Q: What does HSE06-D3(BJ)//r2SCAN+rVV10 give for Mo(CO)6 adsorbed on a full inhibitor layer of pivalic acid (bound by tBuCOOH + NH2* → C5H9O2* + NH3; 3.4 per nm²), less one molecule per cell, on NH2/NH-terminated amorphous Si3N4 (4.3 NH2/nm², 4.3 NH/nm²) (simulation cell cross-section 1.16 nm²) (remark: not checked against measurements; one patch of a glass that a learned potential made; the slab has a lower form)?
A: The molecular ΔE_ads (negative for binding) is -0.66 eV.

Task: estimate the ωB97M-V//ωB97X-D3(BJ) result for the gas-phase dissociative ionization e⁻ + Hf(NEtMe)3 → Hf(NEtMe)2⁺ (rearranged) + NEtMe + 2 e⁻ (remark: not checked against measurements).
Answer: thermochemical threshold at 0 K 9.09 eV

Task: estimate the harmonic transition-state theory on optB88-vdW//rev-vdW-DF2 result for surface decomposition of CH3CHCH* to CH2CHCH* + H* on the Si termination of tetragonal-phase WSi2(112) (remark: the same calculation in rev-vdW-DF2 missed its lab check on barriers).
Answer: log10 of the rate constant of the forward reaction in s⁻¹ at 200 °C 5.2, log10 of the rate constant of the forward reaction in s⁻¹ at 300 °C 6.3, log10 of the rate constant of the forward reaction in s⁻¹ at 400 °C 7.1 and log10 of the reverse rate constant in s⁻¹ at 300 °C, per site at unit coverages 4.9

Task: estimate the GGA-PBEsol result for interstitial O in BN in F-43m (charge +1, 1 unpaired electron) (remark: from a small supercell, whose images affect the defect strongly).
Answer: on-site force constant of O along the softest direction 10.3 eV/Å², intermediate principal value of the onsite force-constant tensor Φii of the oxygen atom 35.1 eV/Å² and largest eigenvalue of the on-site force-constant matrix of O 74.0 eV/Å²

Q: What does ωB97M-V//ωB97X-D3(BJ) give for AlH⁻ formation by electron attachment to gas-phase Al(O)H with loss of a neutral oxygen atom (remark: not checked against measurements)?
A: The thermochemical threshold at 0 K is 5.04 eV.

Task: estimate the CCSD(T)//ωB97X-D3(BJ) result for the reaction Bi(SiH3)2(g) → Bi(SiH3)(g) + SiH3(g) (remark: not checked against measurements).
Answer: bond cleavage energy at 0 K 1.87 eV

Task: estimate the RPBE on r2SCAN geometries result for substitutional Pd on the Cu site in tetragonal CuAl2 in I4/mcm (remark: not checked against measurements).
Answer: solution energy of Pd relative to bulk Pd and bulk Cu -1.11 eV

Task: estimate the r2SCAN meta-GGA result for a Zn atom (bonded to 4 O; 3.75 Å from the defect) at an O vacancy (charge 0; the missing O was bonded to 3 In; nearest metals In at 1.3 Å, In at 1.9 Å, In at 2.6 Å, In at 3.6 Å and Zn at 3.8 Å) in amorphous In-Ga-Zn oxide (In:Ga:Zn = 3:1:2) (remark: not checked against measurements; a learned potential made the glass; with the core hole its sign may differ).
Answer: Zn 1s XPS binding energy shift (initial-state approximation) referenced to the mean of all Zn sites in the defect-free film 0.18 eV and defect-induced initial-state shift in the Zn 1s binding energy of the same atom -0.03 eV